{"compound": "In2AgSbTe2", "space_group": "Cmc2_1", "method": "PET-OMat-S (machine-learned potential)", "ΔHf [eV per atom]": -0.19}
{"compound": "Pt2HfS3Se3", "space_group": "Cm", "system": "freestanding sheet, 1-layer slab", "method": "r2SCAN+rVV10", "remark": "doubtful: it includes the strain energy of another functional's geometry", "ΔHf [eV per atom]": -0.75}
{"compound": "Ti3Si2", "space_group": "P4/mbm", "method": "r²SCAN", "ΔHf [eV per atom]": -0.80}
{"compound": "Au4Cs4I3Br9", "space_group": "Amm2", "method": "r²SCAN", "ΔHf [eV per atom]": -1.12}
{"compound": "RbBrF6", "space_group": "R-3m", "method": "PBEsol", "ΔHf [eV per atom]": -1.57}
{"compound": "NiRuIr2La2", "space_group": "C2/m", "method": "r²SCAN", "ΔHf [eV per atom]": -0.54}
{"compound": "La2PbSnO6", "space_group": "R3", "method": "MACE-MPA-0 (machine-learned potential)", "ΔHf [eV per atom]": -2.55}
{"compound": "Sr6Te3S2Se", "space_group": "C2", "method": "BEEF-vdW", "remark": "doubtful: it includes the strain energy of another functional's geometry", "ΔHf [eV per atom]": -1.97}
{"compound": "TaCaSrBaO6", "space_group": "Cm", "method": "r²SCAN", "ΔHf [eV per atom]": -3.07}
{"compound": "La4BiAsSe2", "space_group": "P2/m", "method": "LAK", "remark": "doubtful: it includes the strain energy of another functional's geometry", "ΔHf [eV per atom]": -1.80}
{"compound": "VMoTe4", "space_group": "Cm", "system": "freestanding sheet, 1-layer slab", "method": "vdW-DF2", "remark": "doubtful: it includes the strain energy of another functional's geometry", "ΔHf [eV per atom]": 0.09}
{"compound": "WLiNa2O3F3", "space_group": "R3", "method": "LDA", "ΔHf [eV per atom]": -2.86}
{"compound": "CuAg8", "space_group": "P-1", "method": "SevenNet-0 (machine-learned potential)", "ΔHf [eV per atom]": 0.04}
{"compound": "VMoPt12Pd2", "space_group": "I4/mmm", "method": "LDA", "remark": "doubtful: it includes the strain energy of another functional's geometry", "ΔHf [eV per atom]": -0.24}
{"compound": "φ-AgIn2", "space_group": "I4/mcm", "method": "SevenNet-0 (machine-learned potential)", "ΔHf [eV per atom]": -0.05}
{"compound": "Zn4Au3Ba2Ge", "space_group": "P-4m2", "method": "PBEsol", "ΔHf [eV per atom]": -0.45}
{"compound": "NiCu3Ru2W2", "space_group": "Fmmm", "method": "PBEsol", "ΔHf [eV per atom]": 0.20}
{"compound": "Co11Ir", "space_group": "P-6m2", "method": "r²SCAN", "remark": "doubtful: it includes the strain energy of another functional's geometry", "ΔHf [eV per atom]": 0.04}
{"compound": "La3Rh2Ga3", "space_group": "P-62m", "method": "WC", "remark": "doubtful: it includes the strain energy of another functional's geometry", "ΔHf [eV per atom]": -0.65}
{"compound": "Cd3Pb4S3Se4", "space_group": "Cm", "method": "SevenNet-l3i5 (machine-learned potential)", "ΔHf [eV per atom]": -0.52}
{"compound": "SnAu2Ba", "space_group": "R-3m", "method": "rMS-RPBEl", "remark": "doubtful: it includes the strain energy of another functional's geometry", "ΔHf [eV per atom]": -0.61}
{"compound": "PdNiPt2S8", "space_group": "P-1", "method": "r2SCAN+D3(BJ)", "ΔHf [eV per atom]": -0.44}
{"compound": "PdNi5C2", "space_group": "C2", "method": "PBEsol", "ΔHf [eV per atom]": 0.06}
{"compound": "ZnRhHf2", "space_group": "P4/mmm", "method": "r2SCAN+rVV10+SOC", "remark": "doubtful: it includes the strain energy of another functional's geometry", "ΔHf [eV per atom]": -0.55}
{"compound": "NiCo8PdCu", "space_group": "Cm", "method": "PET-OMat-S (machine-learned potential)", "ΔHf [eV per atom]": 0.05}
{"compound": "TaLaSr2O6", "space_group": "C2/m", "method": "LDA", "remark": "doubtful: it includes the strain energy of another functional's geometry", "ΔHf [eV per atom]": -3.42}
{"compound": "Hf3PTe3", "space_group": "P2_1/m", "method": "rev-vdW-DF2", "remark": "doubtful: it includes the strain energy of another functional's geometry", "ΔHf [eV per atom]": -0.95}
{"compound": "WMoC2", "space_group": "Imm2", "method": "PET-MAD-S 1.6 (machine-learned potential)", "ΔHf [eV per atom]": -0.21}
{"compound": "SnWS2Te2", "space_group": "Cm", "system": "freestanding sheet, 1-layer slab", "method": "r2SCAN+rVV10", "ΔHf [eV per atom]": -0.08}
{"compound": "Hf2CSb", "space_group": "R-3m", "method": "PBEsol", "ΔHf [eV per atom]": -0.75}
{"compound": "Mg2Pt3Pd8", "space_group": "P-1", "method": "rev-vdW-DF2", "remark": "doubtful: it includes the strain energy of another functional's geometry", "ΔHf [eV per atom]": -0.29}
{"compound": "BaSbSe2F", "space_group": "P2_1/c", "system": "freestanding sheet, 1-layer slab", "method": "SevenNet-0+D3(BJ) (machine-learned potential)", "ΔHf [eV per atom]": -1.71}